Relaxed structures from a DFT study of the reaction Cl* + H* → HCl(g) (recombinative desorption) at neighbouring atoms of two dimers in one row (Si-Cl and Si-H) on otherwise clean Si(001)-2×1, with one Sb atom in the nearest like top site that isn't bonded to the site

They can include metastable forms and reference structures, such as a clean host or a free molecule. Learned potentials proposed many of the starting structures, and made any amorphous part.

A slab (ClH33SbSi111, net moment 1 μB), relaxed in r2SCAN+rVV10 with the first 64 atoms held:
146
Lattice="15.3748 0 0 0 15.3748 0 0 0 22.5" pbc="T T F"
H 1.922 0.789 6
H 5.766 0.789 6
H 9.609 0.789 6
H 13.453 0.789 6
H 1.922 3.055 6
H 5.766 3.055 6
H 9.609 3.055 6
H 13.453 3.055 6
H 1.922 4.633 6
H 5.766 4.633 6
H 9.609 4.633 6
H 13.453 4.633 6
H 1.922 6.899 6
H 5.766 6.899 6
H 9.609 6.899 6
H 13.453 6.899 6
H 1.922 8.476 6
H 5.766 8.476 6
H 9.609 8.476 6
H 13.453 8.476 6
H 1.922 10.742 6
H 5.766 10.742 6
H 9.609 10.742 6
H 13.453 10.742 6
H 1.922 12.32 6
H 5.766 12.32 6
H 9.609 12.32 6
H 13.453 12.32 6
H 1.922 14.586 6
H 5.766 14.586 6
H 9.609 14.586 6
H 13.453 14.586 6
Si 1.922 1.922 6.968
Si 5.766 1.922 6.968
Si 9.609 1.922 6.968
Si 13.453 1.922 6.968
Si 1.922 5.766 6.968
Si 5.766 5.766 6.968
Si 9.609 5.766 6.968
Si 13.453 5.766 6.968
Si 1.922 9.609 6.968
Si 5.766 9.609 6.968
Si 9.609 9.609 6.968
Si 13.453 9.609 6.968
Si 1.922 13.453 6.968
Si 5.766 13.453 6.968
Si 9.609 13.453 6.968
Si 13.453 13.453 6.968
Si 0 1.922 8.327
Si 3.844 1.922 8.327
Si 7.687 1.922 8.327
Si 11.531 1.922 8.327
Si 0 5.766 8.327
Si 3.844 5.766 8.327
Si 7.687 5.766 8.327
Si 11.531 5.766 8.327
Si 0 9.609 8.327
Si 3.844 9.609 8.327
Si 7.687 9.609 8.327
Si 11.531 9.609 8.327
Si 0 13.453 8.327
Si 3.844 13.453 8.327
Si 7.687 13.453 8.327
Si 11.531 13.453 8.327
Si 3.869 0 9.686
Si 7.638 0.001 9.692
Si 11.542 0 9.689
Si 15.321 0 9.675
Si 3.901 3.841 9.677
Si 7.661 3.843 9.681
Si 11.581 3.845 9.685
Si 15.355 3.843 9.686
Si 3.866 7.687 9.682
Si 7.646 7.689 9.693
Si 11.552 7.688 9.685
Si 15.322 7.688 9.675
Si 3.9 11.533 9.675
Si 7.667 11.53 9.685
Si 11.582 11.528 9.686
Si 15.355 11.531 9.686
Si 1.897 0 10.937
Si 1.95 3.844 10.941
Si 9.623 3.847 10.945
Si 1.898 7.687 10.938
Si 1.95 11.533 10.94
Si 9.589 0.005 10.976
Si 9.603 7.689 10.971
Si 9.629 11.52 10.954
Si 5.745 0 11.146
Si 13.434 0 11.121
Si 5.78 3.835 11.133
Si 13.472 3.845 11.138
Si 5.745 7.688 11.134
Si 13.439 7.689 11.126
Si 5.779 11.54 11.128
Si 13.473 11.529 11.138
Si 1.923 1.92 12.265
Si 9.577 1.945 12.287
Si 1.923 5.766 12.267
Si 9.605 5.757 12.273
Si 1.924 9.609 12.264
Si 9.608 9.609 12.297
Si 9.575 13.438 12.276
Si 1.923 13.455 12.266
Si 13.469 1.914 12.533
Si 5.75 5.759 12.529
Si 13.466 5.772 12.535
Si 5.747 9.619 12.527
Si 13.471 9.605 12.54
Si 13.471 13.461 12.531
Si 5.769 1.921 12.557
Si 5.768 13.451 12.551
Si 7.785 5.77 13.744
Si 0.111 1.81 13.802
Si 7.802 1.853 13.799
Si 3.738 2.028 13.801
Si 11.437 1.958 13.774
Si 3.737 5.656 13.801
Si 11.428 5.769 13.759
Si 0.109 5.876 13.801
Si 0.114 9.497 13.8
Si 7.77 9.64 13.761
Si 11.449 9.608 13.792
Si 3.736 9.72 13.799
Si 3.739 13.348 13.799
Si 11.439 13.413 13.766
Si 7.796 13.491 13.801
Si 0.111 13.564 13.802
Si 2.852 0 14.536
Si 0.987 3.844 14.534
Si 2.861 7.688 14.536
Si 0.99 11.531 14.533
Si 10.455 15.369 14.544
Si 8.374 7.706 14.932
Si 10.773 7.686 14.932
Si 10.759 11.522 14.949
Si 10.81 3.861 14.969
Si 8.361 11.546 14.996
Si 8.243 15.36 15.188
Si 0.627 -0.001 15.268
Si 3.211 3.842 15.258
Si 0.635 7.687 15.264
Si 3.212 11.534 15.257
Sb 8.211 3.844 15.449
H 7.85 11.521 16.396
Cl 7.589 7.684 16.86

A slab (ClH33SbSi111, net moment 1 μB), relaxed in r2SCAN+rVV10 with the first 64 atoms held:
146
Lattice="15.3748 0 0 0 15.3748 0 0 0 22.5" pbc="T T F"
H 1.922 0.789 6
H 5.766 0.789 6
H 9.609 0.789 6
H 13.453 0.789 6
H 1.922 3.055 6
H 5.766 3.055 6
H 9.609 3.055 6
H 13.453 3.055 6
H 1.922 4.633 6
H 5.766 4.633 6
H 9.609 4.633 6
H 13.453 4.633 6
H 1.922 6.899 6
H 5.766 6.899 6
H 9.609 6.899 6
H 13.453 6.899 6
H 1.922 8.476 6
H 5.766 8.476 6
H 9.609 8.476 6
H 13.453 8.476 6
H 1.922 10.742 6
H 5.766 10.742 6
H 9.609 10.742 6
H 13.453 10.742 6
H 1.922 12.32 6
H 5.766 12.32 6
H 9.609 12.32 6
H 13.453 12.32 6
H 1.922 14.586 6
H 5.766 14.586 6
H 9.609 14.586 6
H 13.453 14.586 6
Si 1.922 1.922 6.968
Si 5.766 1.922 6.968
Si 9.609 1.922 6.968
Si 13.453 1.922 6.968
Si 1.922 5.766 6.968
Si 5.766 5.766 6.968
Si 9.609 5.766 6.968
Si 13.453 5.766 6.968
Si 1.922 9.609 6.968
Si 5.766 9.609 6.968
Si 9.609 9.609 6.968
Si 13.453 9.609 6.968
Si 1.922 13.453 6.968
Si 5.766 13.453 6.968
Si 9.609 13.453 6.968
Si 13.453 13.453 6.968
Si 0 1.922 8.327
Si 3.844 1.922 8.327
Si 7.687 1.922 8.327
Si 11.531 1.922 8.327
Si 0 5.766 8.327
Si 3.844 5.766 8.327
Si 7.687 5.766 8.327
Si 11.531 5.766 8.327
Si 0 9.609 8.327
Si 3.844 9.609 8.327
Si 7.687 9.609 8.327
Si 11.531 9.609 8.327
Si 0 13.453 8.327
Si 3.844 13.453 8.327
Si 7.687 13.453 8.327
Si 11.531 13.453 8.327
Si 3.897 0 9.675
Si 7.673 0 9.687
Si 11.575 0 9.696
Si 15.349 0 9.686
Si 3.864 3.843 9.685
Si 7.637 3.847 9.686
Si 11.557 3.845 9.681
Si 15.318 3.842 9.678
Si 3.9 7.687 9.675
Si 7.669 7.687 9.687
Si 11.574 7.687 9.693
Si 15.354 7.687 9.683
Si 3.862 11.532 9.683
Si 7.637 11.528 9.685
Si 11.555 11.53 9.681
Si 15.317 11.533 9.677
Si 1.947 0 10.938
Si 1.895 3.843 10.94
Si 9.598 3.858 10.945
Si 1.95 7.687 10.938
Si 1.894 11.531 10.939
Si 9.597 11.519 10.945
Si 9.622 0.004 10.979
Si 9.621 7.683 10.974
Si 5.783 0 11.121
Si 13.472 0 11.145
Si 5.744 3.845 11.138
Si 13.437 3.836 11.133
Si 5.781 7.687 11.126
Si 13.475 7.688 11.135
Si 5.742 11.529 11.132
Si 13.437 11.538 11.131
Si 1.923 1.92 12.266
Si 9.635 1.952 12.276
Si 1.926 5.765 12.266
Si 9.615 5.758 12.291
Si 1.926 9.608 12.265
Si 9.612 9.609 12.285
Si 9.631 13.432 12.275
Si 1.92 13.454 12.265
Si 5.751 1.914 12.533
Si 5.755 5.769 12.54
Si 13.475 5.76 12.53
Si 5.752 9.607 12.534
Si 13.475 9.616 12.53
Si 5.748 13.458 12.529
Si 13.452 1.921 12.552
Si 13.452 13.452 12.552
Si 3.736 1.812 13.802
Si 11.418 1.869 13.798
Si 0.107 2.027 13.8
Si 7.792 1.959 13.754
Si 0.113 5.654 13.8
Si 7.793 5.771 13.76
Si 11.452 5.763 13.77
Si 3.738 5.878 13.804
Si 3.738 9.5 13.801
Si 7.784 9.628 13.763
Si 11.454 9.616 13.771
Si 0.113 9.719 13.799
Si 0.106 13.346 13.8
Si 7.778 13.39 13.765
Si 11.421 13.505 13.798
Si 3.734 13.565 13.799
Si 0.995 -0.001 14.534
Si 2.857 3.845 14.535
Si 0.992 7.687 14.532
Si 2.857 11.532 14.532
Si 8.736 15.359 14.523
Si 8.405 7.702 14.94
Si 10.804 7.691 14.923
Si 10.826 11.544 14.931
Si 10.894 3.833 14.963
Si 8.434 11.511 15.01
Si 10.939 -0.001 15.176
Si 3.219 0 15.266
Si 0.634 3.84 15.258
Si 3.215 7.69 15.264
Si 0.634 11.532 15.258
Sb 8.28 3.856 15.47
H 7.886 11.531 16.395
Cl 7.643 7.691 16.878

A slab (H32SbSi111, net moment 1 μB), relaxed in r2SCAN+rVV10 with the first 64 atoms held:
144
Lattice="15.3748 0 0 0 15.3748 0 0 0 25" pbc="T T F"
H 1.922 0.789 6
H 5.766 0.789 6
H 9.609 0.789 6
H 13.453 0.789 6
H 1.922 3.055 6
H 5.766 3.055 6
H 9.609 3.055 6
H 13.453 3.055 6
H 1.922 4.633 6
H 5.766 4.633 6
H 9.609 4.633 6
H 13.453 4.633 6
H 1.922 6.899 6
H 5.766 6.899 6
H 9.609 6.899 6
H 13.453 6.899 6
H 1.922 8.476 6
H 5.766 8.476 6
H 9.609 8.476 6
H 13.453 8.476 6
H 1.922 10.742 6
H 5.766 10.742 6
H 9.609 10.742 6
H 13.453 10.742 6
H 1.922 12.32 6
H 5.766 12.32 6
H 9.609 12.32 6
H 13.453 12.32 6
H 1.922 14.586 6
H 5.766 14.586 6
H 9.609 14.586 6
H 13.453 14.586 6
Si 1.922 1.922 6.968
Si 5.766 1.922 6.968
Si 9.609 1.922 6.968
Si 13.453 1.922 6.968
Si 1.922 5.766 6.968
Si 5.766 5.766 6.968
Si 9.609 5.766 6.968
Si 13.453 5.766 6.968
Si 1.922 9.609 6.968
Si 5.766 9.609 6.968
Si 9.609 9.609 6.968
Si 13.453 9.609 6.968
Si 1.922 13.453 6.968
Si 5.766 13.453 6.968
Si 9.609 13.453 6.968
Si 13.453 13.453 6.968
Si 0 1.922 8.327
Si 3.844 1.922 8.327
Si 7.687 1.922 8.327
Si 11.531 1.922 8.327
Si 0 5.766 8.327
Si 3.844 5.766 8.327
Si 7.687 5.766 8.327
Si 11.531 5.766 8.327
Si 0 9.609 8.327
Si 3.844 9.609 8.327
Si 7.687 9.609 8.327
Si 11.531 9.609 8.327
Si 0 13.453 8.327
Si 3.844 13.453 8.327
Si 7.687 13.453 8.327
Si 11.531 13.453 8.327
Si 7.649 0.001 9.696
Si 11.552 0.002 9.686
Si 15.324 0 9.676
Si 3.895 3.844 9.674
Si 7.662 3.844 9.68
Si 11.581 3.844 9.684
Si 15.35 3.844 9.688
Si 3.876 7.689 9.69
Si 7.649 7.687 9.696
Si 11.552 7.686 9.686
Si 15.324 7.688 9.676
Si 3.893 11.531 9.673
Si 7.651 11.531 9.674
Si 11.574 11.531 9.682
Si 15.351 11.531 9.687
Si 3.875 15.373 9.69
Si 1.9 -0.001 10.938
Si 1.946 3.844 10.94
Si 9.623 3.844 10.942
Si 1.901 7.688 10.937
Si 1.945 11.531 10.941
Si 9.609 11.531 10.93
Si 9.606 0.012 10.976
Si 9.606 7.676 10.976
Si 13.439 0.001 11.126
Si 5.775 3.844 11.124
Si 13.467 3.844 11.144
Si 13.439 7.687 11.125
Si 5.769 11.531 11.125
Si 13.464 11.531 11.135
Si 5.757 7.696 11.152
Si 5.757 15.367 11.153
Si 1.922 1.921 12.265
Si 9.605 1.946 12.287
Si 9.606 5.742 12.287
Si 1.923 5.767 12.264
Si 1.922 9.607 12.266
Si 9.571 9.62 12.266
Si 9.571 13.443 12.265
Si 1.921 13.454 12.268
Si 5.749 1.931 12.538
Si 13.466 1.914 12.543
Si 5.749 5.757 12.538
Si 13.466 5.774 12.542
Si 13.469 9.607 12.535
Si 13.468 13.455 12.535
Si 5.766 9.629 12.554
Si 5.766 13.433 12.553
Si 0.111 1.809 13.803
Si 7.783 1.936 13.76
Si 11.433 1.927 13.781
Si 3.733 2.032 13.802
Si 3.733 5.658 13.801
Si 7.783 5.752 13.76
Si 11.434 5.76 13.78
Si 0.112 5.877 13.801
Si 0.11 9.496 13.802
Si 11.432 9.588 13.766
Si 3.736 9.723 13.801
Si 7.792 9.729 13.803
Si 3.737 13.34 13.801
Si 7.793 13.332 13.804
Si 11.431 13.475 13.765
Si 0.108 13.564 13.803
Si 0.987 3.843 14.536
Si 2.856 7.692 14.535
Si 0.983 11.53 14.536
Si 2.858 15.372 14.534
Si 10.444 11.531 14.561
Si 8.407 7.725 14.819
Si 8.406 15.337 14.82
Si 10.714 0.004 14.893
Si 10.715 7.684 14.892
Si 10.859 3.844 14.978
Si 0.634 -0.001 15.265
Si 3.21 3.845 15.262
Si 0.633 7.686 15.267
Si 3.203 11.532 15.261
Si 8.234 11.531 15.287
Sb 8.247 3.843 15.471

A slab (H32SbSi111, net moment 1 μB), relaxed in r2SCAN+rVV10 with the first 64 atoms held:
144
Lattice="15.3748 0 0 0 15.3748 0 0 0 25" pbc="T T F"
H 1.922 0.789 6
H 5.766 0.789 6
H 9.609 0.789 6
H 13.453 0.789 6
H 1.922 3.055 6
H 5.766 3.055 6
H 9.609 3.055 6
H 13.453 3.055 6
H 1.922 4.633 6
H 5.766 4.633 6
H 9.609 4.633 6
H 13.453 4.633 6
H 1.922 6.899 6
H 5.766 6.899 6
H 9.609 6.899 6
H 13.453 6.899 6
H 1.922 8.476 6
H 5.766 8.476 6
H 9.609 8.476 6
H 13.453 8.476 6
H 1.922 10.742 6
H 5.766 10.742 6
H 9.609 10.742 6
H 13.453 10.742 6
H 1.922 12.32 6
H 5.766 12.32 6
H 9.609 12.32 6
H 13.453 12.32 6
H 1.922 14.586 6
H 5.766 14.586 6
H 9.609 14.586 6
H 13.453 14.586 6
Si 1.922 1.922 6.968
Si 5.766 1.922 6.968
Si 9.609 1.922 6.968
Si 13.453 1.922 6.968
Si 1.922 5.766 6.968
Si 5.766 5.766 6.968
Si 9.609 5.766 6.968
Si 13.453 5.766 6.968
Si 1.922 9.609 6.968
Si 5.766 9.609 6.968
Si 9.609 9.609 6.968
Si 13.453 9.609 6.968
Si 1.922 13.453 6.968
Si 5.766 13.453 6.968
Si 9.609 13.453 6.968
Si 13.453 13.453 6.968
Si 0 1.922 8.327
Si 3.844 1.922 8.327
Si 7.687 1.922 8.327
Si 11.531 1.922 8.327
Si 0 5.766 8.327
Si 3.844 5.766 8.327
Si 7.687 5.766 8.327
Si 11.531 5.766 8.327
Si 0 9.609 8.327
Si 3.844 9.609 8.327
Si 7.687 9.609 8.327
Si 11.531 9.609 8.327
Si 0 13.453 8.327
Si 3.844 13.453 8.327
Si 7.687 13.453 8.327
Si 11.531 13.453 8.327
Si 3.873 -0.002 9.688
Si 7.637 0 9.69
Si 11.549 0.002 9.682
Si 15.324 0 9.674
Si 3.901 3.842 9.677
Si 7.663 3.843 9.682
Si 11.584 3.844 9.683
Si 15.353 3.844 9.688
Si 3.875 7.689 9.689
Si 7.651 7.687 9.699
Si 11.55 7.685 9.688
Si 15.321 7.688 9.678
Si 3.898 11.533 9.676
Si 7.654 11.532 9.676
Si 11.577 11.53 9.681
Si 15.354 11.531 9.687
Si 1.899 0 10.937
Si 1.95 3.843 10.941
Si 9.628 3.849 10.941
Si 1.9 7.688 10.937
Si 1.949 11.532 10.942
Si 9.615 11.527 10.932
Si 9.596 0.013 10.96
Si 9.607 7.673 10.983
Si 13.436 0.001 11.118
Si 5.781 3.836 11.134
Si 13.469 3.845 11.143
Si 13.436 7.686 11.13
Si 5.774 11.539 11.132
Si 13.466 11.53 11.134
Si 5.756 7.696 11.151
Si 5.749 15.368 11.153
Si 1.922 1.92 12.266
Si 9.574 1.944 12.274
Si 9.604 5.74 12.297
Si 1.921 5.767 12.265
Si 1.92 9.608 12.267
Si 9.572 9.618 12.275
Si 9.544 13.447 12.255
Si 1.921 13.456 12.267
Si 13.467 1.91 12.535
Si 5.748 5.758 12.536
Si 13.464 5.771 12.547
Si 13.467 9.609 12.539
Si 13.47 13.459 12.526
Si 5.766 1.921 12.554
Si 5.764 9.63 12.551
Si 5.778 13.443 12.563
Si 0.109 1.807 13.803
Si 7.799 1.845 13.79
Si 11.429 1.948 13.769
Si 3.737 2.026 13.801
Si 3.732 5.658 13.801
Si 7.776 5.745 13.763
Si 11.432 5.748 13.793
Si 0.111 5.877 13.803
Si 0.109 9.496 13.804
Si 11.433 9.592 13.779
Si 3.736 9.724 13.801
Si 7.786 9.733 13.804
Si 3.74 13.346 13.8
Si 7.806 13.43 13.824
Si 11.43 13.453 13.759
Si 0.107 13.566 13.803
Si 10.394 0.007 14.53
Si 0.986 3.842 14.534
Si 2.857 7.692 14.535
Si 0.981 11.531 14.533
Si 2.853 15.372 14.537
Si 10.402 11.527 14.55
Si 8.402 7.724 14.813
Si 10.706 7.68 14.884
Si 10.817 3.837 14.991
Si 8.195 15.342 15.181
Si 0.626 -0.001 15.271
Si 3.208 3.842 15.256
Si 0.632 7.686 15.268
Si 3.201 11.536 15.256
Si 8.203 11.565 15.253
Sb 8.209 3.817 15.455

A slab (ClH33SbSi111, net moment 1 μB), relaxed in r2SCAN+rVV10 with the first 64 atoms held:
146
Lattice="15.3748 0 0 0 15.3748 0 0 0 25" pbc="T T F"
H 1.922 0.789 6
H 5.766 0.789 6
H 9.609 0.789 6
H 13.453 0.789 6
H 1.922 3.055 6
H 5.766 3.055 6
H 9.609 3.055 6
H 13.453 3.055 6
H 1.922 4.633 6
H 5.766 4.633 6
H 9.609 4.633 6
H 13.453 4.633 6
H 1.922 6.899 6
H 5.766 6.899 6
H 9.609 6.899 6
H 13.453 6.899 6
H 1.922 8.476 6
H 5.766 8.476 6
H 9.609 8.476 6
H 13.453 8.476 6
H 1.922 10.742 6
H 5.766 10.742 6
H 9.609 10.742 6
H 13.453 10.742 6
H 1.922 12.32 6
H 5.766 12.32 6
H 9.609 12.32 6
H 13.453 12.32 6
H 1.922 14.586 6
H 5.766 14.586 6
H 9.609 14.586 6
H 13.453 14.586 6
Si 1.922 1.922 6.968
Si 5.766 1.922 6.968
Si 9.609 1.922 6.968
Si 13.453 1.922 6.968
Si 1.922 5.766 6.968
Si 5.766 5.766 6.968
Si 9.609 5.766 6.968
Si 13.453 5.766 6.968
Si 1.922 9.609 6.968
Si 5.766 9.609 6.968
Si 9.609 9.609 6.968
Si 13.453 9.609 6.968
Si 1.922 13.453 6.968
Si 5.766 13.453 6.968
Si 9.609 13.453 6.968
Si 13.453 13.453 6.968
Si 0 1.922 8.327
Si 3.844 1.922 8.327
Si 7.687 1.922 8.327
Si 11.531 1.922 8.327
Si 0 5.766 8.327
Si 3.844 5.766 8.327
Si 7.687 5.766 8.327
Si 11.531 5.766 8.327
Si 0 9.609 8.327
Si 3.844 9.609 8.327
Si 7.687 9.609 8.327
Si 11.531 9.609 8.327
Si 0 13.453 8.327
Si 3.844 13.453 8.327
Si 7.687 13.453 8.327
Si 11.531 13.453 8.327
Si 3.869 0 9.686
Si 7.637 0 9.692
Si 11.543 0 9.688
Si 15.321 0 9.675
Si 3.901 3.841 9.677
Si 7.663 3.845 9.683
Si 11.58 3.846 9.686
Si 15.355 3.844 9.686
Si 3.867 7.687 9.683
Si 7.648 7.687 9.696
Si 11.551 7.687 9.687
Si 15.322 7.687 9.676
Si 3.899 11.533 9.674
Si 7.664 11.53 9.681
Si 11.582 11.528 9.684
Si 15.355 11.531 9.685
Si 1.896 0 10.937
Si 1.95 3.843 10.94
Si 9.624 3.855 10.949
Si 1.898 7.687 10.938
Si 1.95 11.533 10.94
Si 9.626 11.521 10.947
Si 9.589 0.004 10.972
Si 9.606 7.684 10.978
Si 5.744 0 11.146
Si 13.434 -0.001 11.121
Si 5.78 3.835 11.132
Si 13.472 3.845 11.139
Si 5.746 7.687 11.135
Si 13.439 7.688 11.127
Si 5.777 11.54 11.126
Si 13.473 11.53 11.137
Si 1.923 1.92 12.266
Si 9.575 1.945 12.278
Si 1.924 5.766 12.265
Si 9.608 5.758 12.296
Si 1.923 9.609 12.264
Si 9.608 9.613 12.29
Si 9.573 13.436 12.271
Si 1.923 13.455 12.266
Si 13.468 1.913 12.532
Si 5.75 5.758 12.531
Si 13.469 5.771 12.538
Si 5.747 9.62 12.525
Si 13.47 9.605 12.539
Si 5.768 13.45 12.55
Si 13.469 13.46 12.531
Si 5.769 1.922 12.555
Si 0.109 1.808 13.803
Si 7.802 1.854 13.795
Si 3.738 2.027 13.801
Si 11.432 1.957 13.765
Si 3.737 5.655 13.8
Si 7.778 5.768 13.755
Si 11.443 5.768 13.782
Si 0.112 5.876 13.801
Si 0.113 9.497 13.8
Si 7.771 9.641 13.756
Si 11.446 9.612 13.783
Si 3.736 9.721 13.798
Si 3.739 13.348 13.799
Si 11.435 13.411 13.763
Si 7.796 13.488 13.798
Si 0.109 13.564 13.802
Si 2.854 -0.001 14.538
Si 0.988 3.842 14.534
Si 2.862 7.688 14.533
Si 0.99 11.531 14.532
Si 10.451 15.369 14.536
Si 8.372 7.708 14.929
Si 10.771 7.692 14.92
Si 10.822 3.854 14.982
Si 8.362 11.544 14.996
Si 10.762 11.52 14.958
Si 8.241 15.359 15.185
Si 0.629 -0.001 15.267
Si 3.212 3.841 15.259
Si 0.637 7.687 15.263
Si 3.212 11.534 15.257
Sb 8.209 3.838 15.452
H 7.846 11.519 16.393
Cl 7.602 7.7 16.863
